First-principles data

compound & space group & case & theory & remark & result \\
\hline
non-crystalline In–Ga–Zn oxide with [In]:[Ga]:[Zn] = 2:1:2 & - & O atom (bonded to 2 In and 2 Zn at 2.02 to 2.25 Å), quenched structure 2, no defects & LAK on r2SCAN geometries & such values missed their lab check; a learned potential made the glass; the sign means little, as η is near 1 & quadrupole coupling C_Q of ¹⁷O -2.22 MHz \\
N segregated to the coincidence interface between Mo(110) and TiN(001) & - & 1 solute per 0.84 nm², 12:10 surface unit cell match, twist angle 26.2°, TiN strain -1.9% and -4.1% & PBEsol & not checked against measurements; an idealized interface, with no sites tried inside the TiN & segregation energy from an interstitial site in bulk Mo (negative if bound) (most stable site) -2.27 eV \\
gaseous MoH(CO)3 & - & name: tricarbonylhydridomolybdenum & ωB97X-D3(BJ) & - & Mo-H distance 1.771 Å; shortest Mo-C distance (center to ligand) 1.922 Å; longest Mo-C distance (center to ligand) 1.980 Å; smallest C-Mo-C angle 83 degrees; largest C-Mo-C angle 92 degrees; smallest C-Mo-H angle 80 degrees \\
pair of neutral Zn and Ge atoms in vacuum & - & lowest-energy state found, zero impact parameter, as a function of c.m. collision energy & scalar-relativistic r2SCAN & not checked against measurements & distance of closest approach (at 1000 eV) 0.568 Å; distance of closest approach (at 3000 eV) 0.3963 Å \\
SiPh(OMe)3 adsorbed on bare Cu2O(111) & - & molecular adsorption, coverage 0.81 nm⁻² & r2SCAN+rVV10 & not checked against measurements; the surface is metastable, as it has a lower form & adsorption energy (negative if bound) -2.48 eV \\
monoclinic hafnium dioxide & P2$_1$/c & Hf vacancy, charge -1, spin 1/2, about C1 symmetry, nucleus: O with 2 Hf at 1.91 to 1.96 Å, 2.55 Å from the atom with the most spin & HSE06 & the state is in doubt & isotropic ¹⁷O hyperfine coupling a -5.78 MHz; axial ¹⁷O hyperfine coupling b (A∥ = a + 2b) -4.16 MHz; quadrupole coupling eQVzz/h of ¹⁷O 1.33 MHz; field-gradient asymmetry η 0.07; net spin on the atom (in its Voronoi cell) 0.022 electrons; net s spin on the atom (in its PAW sphere) 0.001 electrons \\
the gas-phase reaction Sn(NH2)(NMe2)3 → Sn(NMe2)3 + NH2 & - & - & PBE0-D3(BJ) & not checked against measurements & bond dissociation enthalpy at 298 K 272.4 kJ/mol; reaction entropy at 298 K and 1 bar 157 J/(mol K) \\
β-trisilicon tetranitride & - & Zn on the Si site, charge -1, spin 1/2, about Cs symmetry, nucleus: Si with 4 N at 1.73 to 1.74 Å, 3.34 Å from the atom with the most spin, mean of 2 alike & DD-PBE0 on HSE06 geometries & - & net spin on the atom (in its Voronoi cell) 0.000 electrons \\
CHCHC adsorbed on Rh(111) precovered with 2.0 CN per nm² & - & 1.01 nm² cell & rev-vdW-DF2 & - & shortest bond from adsorbate C to surface Rh 1.93 Å; C-C bond length within the adsorbate 1.43 Å; C-H bond length within the adsorbate 1.10 Å \\
dehydrated amorphous SiO$_2$ with 1.4 free OH groups per nm² and strained, exposed Si atoms & - & reaction O-H* + Ge2H6 → O-GeH3* + GeH4, 1.45 nm² supercell & r2SCAN+rVV10 & this method missed its lab check on barriers; one patch of a glass that a learned potential made; the slab has a lower form & activation barrier (from the adsorbed state) 2.13 eV; transition-state energy (relative to the separated reactants) 1.61 eV \\
pair of neutral Ne and Hf atoms in vacuum & - & collision treated classically, repulsive wall only, lowest state found, as a function of relative translational energy & scalar-relativistic CCSD(T) & not checked against measurements; less sure, as one determinant describes the pair poorly & momentum-transfer cross section (at 100 eV) 3.25 Å²; momentum-transfer cross section (at 300 eV) 1.93 Å²; momentum-transfer cross section (at 1000 eV) 1.01 Å²; momentum-transfer cross section (at 3000 eV) 0.503 Å² \\
TiBr$_4$ + SiCl$_2$ → Ti(SiBrCl$_2$)Br$_3$ (insertion, gas phase) & - & - & ωB97X-D3(BJ) & - & Ti-Br distance (broken bond, in the product) 3.83 Å; Ti-Br Mayer bond order (broken bond, in the product) 0.06; Ti-Si distance (new bond in the product) 2.49 Å; Ti-Si Mayer bond order (new bond in the product) 0.91; Si-Br distance (new bond in the product) 2.20 Å; Si-Br Mayer bond order (new bond in the product) 1.20 \\
titanium disilicide (TiSi$_2$) & Fddd & Ga diffusion by exchange with a vacancy, substitutional on the Si site, paired with V_Si, lattice parameters a < b < c & PBEsol on r2SCAN geometries & not checked against measurements & solute-vacancy binding energy (positive if they attract) 0.11 eV \\
oxygen vacancy (V_O) in amorphous indium gallium oxide with In:Ga = 1:5 & - & - & HISS & a learned potential made the glass; not checked against measurements & standard deviation over sites of the transition level (+2/0) 0.46 eV; standard deviation over sites of the transition level (+2/0, after any downhill hop at each charge) 0.33 eV; standard deviation over sites of the transition level (+2/0, with both charges kept at one site) 0.51 eV \\
the second intermediate in the aqueous cleavage of the Si-O bond of Si(OH)3-OSiH3 (a cluster model of SiO2) by water (helped by H2PO4⁻) & - & 3 further explicit waters, etchant at 1 mol/L, associative path; at this point: adduct & ωB97M-V/SMD//B3LYP-D4 & - & Si-O Wiberg bond order (bond to the leaving group) 0.53; intrinsic atomic orbital charge on the central Si 1.86 e; intrinsic atomic orbital charge on the leaving O -1.02 e \\
monoclinic ZrO2 & P21/c & Pb on Zr's site, charge -2, atom: Zr with 7 O at 1.96 to 2.28 Å, 4.0 Å from the defect & r2SCAN & - & Bader charge of Zr (ground state) 2.62 e; change in the Bader charge of Zr (from the perfect crystal) -0.04 e \\
dissociative attachment process e + SeOF → F + SeO⁻ in the gas phase & - & - & ωB97M-V//ωB97X-D3(BJ) & not checked against measurements & thermochemical threshold energy at 0 K 1.98 eV \\
amorphous Ta$_2$O$_5$ surface bearing 4.7 OH groups per nm² & - & reaction SiMe2(NMe2)2 → SiMe2(NMe2)* + NMe2* (SiMe2(NMe2)2 = bis(dimethylamino)dimethylsilane), 1.27 nm² supercell & rev-vdW-DF2//r2SCAN+rVV10 & not checked against measurements; one patch of a glass that a learned potential made; the slab has a lower form & reaction energy (from the separated reactants to the adsorbed products) -1.33 eV \\
phosphosilicate glass (P/Si molar ratio 0.125, simulated as Si$_{32}$P$_4$O$_{74}$) & - & reaction P-O + HCl → P-Cl + H-O of one molecule with one P-O bond, at one 1.58 Å bond picked for a low transition state, with the attacked P bonded to 4 O, and the leaving O to 1 P and 1 Si at an angle of 137° to the bond, at the transition state & r2SCAN+rVV10 & the glass is a bond-switching model; other bonds change too; the highest of 2 saddles & imaginary wavenumber with the rest of the glass held still 127 cm-1; distance from the attacked P to the leaving O 2.22 Å; distance from the attacked P to the molecule's Cl 2.02 Å; distance from the molecule's Cl to the transferred H 3.57 Å; distance from the leaving O to the transferred H 1.66 Å \\
reaction SiF(NH$_2$)$_3$(g) + e⁻ → SiF(NH$_2$)$_2$⁻(g) + NH$_2$(g) & - & - & ωB97M-V//ωB97X-D3(BJ) & not checked against measurements & thermochemical threshold energy at 0 K 3.73 eV \\
O_i in a-In-Ga-O (In:Ga = 3:1) & - & where at net charge 0 the defect is a peroxide dumbbell, its two O ends bound to In at 2.12/2.24 Å and 2.20/2.28 Å respectively & HSE06 (relaxed in HSE06) & a learned potential made the glass; not checked against measurements, and a related check on crystals missed; one site in one model & transition level below conduction band (0/-1) 0.10 eV; transition level below conduction band (-1/-2) 0.90 eV; transition level above valence band (0/-2) 1.80 eV; transition level above valence band (0/-1) 2.20 eV; transition level above valence band (-1/-2) 1.39 eV \\
amorphous-phase InGaZnO$_4$ & - & O atom (neighbours Ga at 1.85 Å (which has 4 O), Zn at 2.01 Å (4 O), Ga at 2.09 Å (5 O), Zn at 2.21 Å (5 O); 3.75 Å from the defect) at an O vacancy (charge 0; the missing O was bonded to 2 In and 1 Zn; nearest metals In at 1.8 Å, In at 1.8 Å, Zn at 2.9 Å, Zn at 3.4 Å and Ga at 3.6 Å), spectral broadening 1 eV, measured ZnO peak used as the energy calibration standard & r2SCAN with a full core hole & such values missed their lab check; a learned potential made the glass & onset of the O K-edge absorption (where the cross-section reaches 0.25 Mb) 532.12 eV; centroid of the O K-edge absorption (over 528 to 548 eV) 538.71 eV; peak energy of the O K-edge absorption (1st of 4 peaks) 534.4 eV; peak energy of the O K-edge absorption (2nd of 4 peaks) 537.0 eV; peak energy of the O K-edge absorption (3rd of 4 peaks) 538.5 eV; peak energy of the O K-edge absorption (4th of 4 peaks) 547.2 eV \\
clean Ru(0001) & - & reaction HfCp(OMe)3 → C8H13HfO3* + H* (by C-H scission; HfCp(OMe)3 = (cyclopentadienyl)trimethoxohafnium) at a full inhibitor layer of aniline (bound by aniline → C6H6N* + ½ H2; 1.9 per nm²), less one molecule per cell,, in-plane cell area 1.57 nm², pressure of the gas 10 Pa & transition-state theory on rev-vdW-DF2//r2SCAN+rVV10 & not checked against measurements; assumes that the H is carried off; with estimated vibrations & log10 of the net rate per site in s⁻¹, ignoring competing reactions (150 °C) 4.1; log10 of the net rate per site in s⁻¹, ignoring competing reactions (250 °C) 4.0; log10 of the net rate per site in s⁻¹, ignoring competing reactions (350 °C) 3.2 \\
SiGe (F-43m) with 6.25% of the Si atoms replaced by Tl (1.5×10²¹ cm⁻³) & - & periodically doped ordered alloy, neutral impurities, r2SCAN cell parameters from before doping, excluding SOC & TASK on r2SCAN geometries & not checked against measurements & Fermi level below the valence band edge (undoped host with as many holes in rigid bands) 0.501 eV; density of states at the Fermi level (undoped host with as many holes in rigid bands) 5e+21 per eV per cm³ \\
rutile stannic oxide & P4$_2$/mnm & O vacancy, charge state +2, free-carrier scattering neglected, defect concentration 1 × 10²⁰ cm⁻³, directionally averaged & r2SCAN + T-matrix and Boltzmann transport & this method missed its lab check on dopants that give free carriers; the defect's scattering is probably a little low; a lower structure may have been missed; this charge state may not be the stable one & lattice thermal conductivity at 200 K 49.3 W/(m K); lattice thermal conductivity at 400 K 25.9 W/(m K); lattice thermal conductivity at 600 K 17.6 W/(m K) \\
reaction Zr(NH$_2$)$_2$(g) + e⁻ → Zr(NH$_2$)⁻(g) + NH$_2$(g) & - & - & r2SCAN-D4//ωB97X-D3(BJ) & not checked against measurements; a ground state's spin is unsure & thermochemical threshold energy at 0 K 3.70 eV \\
elemental silicon (Si) & - & substitutional Sb impurity, ground-state configuration in each charge state & HSE06 & - & isotropic principal value of the elastic dipole (positive if it expands the crystal) (charge +1, Fermi level at the valence band top) 7.1 eV \\
non-crystalline In–Ga–Zn oxide with [In]:[Ga]:[Zn] = 1:2:1 & - & O atom (bonded to 2 In and 1 Ga; 3.19 Å from the defect) at an O vacancy (charge 0; the missing O was bonded to 1 In and 2 Ga; nearest metals In at 1.6 Å, Ga at 1.7 Å, Ga at 2.1 Å, Ga at 3.5 Å and Ga at 3.7 Å) & LAK on r2SCAN geometries & such values missed their lab check; a learned potential made the glass & quadrupole coupling C_Q of ¹⁷O 3.66 MHz \\
single Cu adatom at a close-packed step on Cu(100) with Ni in every other edge site & - & - & r2SCAN+rVV10 & the added element's arrangement is assumed & distance to the nearest Cu atom (at the step's foot) 2.37 Å; Bader charge (at the step's foot) 0.00 e; magnitude of its Hirshfeld spin moment (at the step's foot) 0.00 μB \\
Mo & Im-3m & Au on Mo's site at the 1/2⟨111⟩ screw dislocation, Burgers vector 1/2⟨111⟩, line along ⟨111⟩, one defect per 8.1 Å of line & r2SCAN on PBEsol geometries & this method missed its lab check in other metals & binding energy to the dislocation (positive if they attract) 1.07 eV \\
decomposition of surface-bound Al(CH$_3$)Br to surface-bound AlBr and CH$_3$ on aluminum-terminated Al$_3$Ta(110) & - & - & RPBE//rev-vdW-DF2 & the saddle has no imaginary mode on a rigid slab; the top lies below the separated reactants or products & activation barrier from the adsorbed reactant 0.62 eV \\
heterostructure of GaSe-type monolayer AlS on polar monolayer α-In$_2$Se$_3$ & - & 2×2 on √3×√3 cells, rotated by 30°, the polar layer strained to fit, as the polar layer's dipole switches from away from GaSe-type AlS to toward it & HSE06 on r2SCAN+rVV10 geometries & not checked against measurements & change in the conduction band offset (GaSe-type AlS's edge minus the polar layer's) -1.319 eV; change in the mean electrostatic potential at GaSe-type AlS's atoms relative to the polar layer's 1.322 V \\